adsorbate-free Ir(111) surface, ordered monolayer of the carboxylic acid C7H5F9O2 (R-COOH → RCOO* + ½ H2, R = 1H,1H,2H,2H-perfluorohexyl), 3.14 molecules per nm², 2 per cell by BEEF-vdW on rev-vdW-DF2 geometries (remark: not checked against measurements) => work function of the bare surface 5.72 eV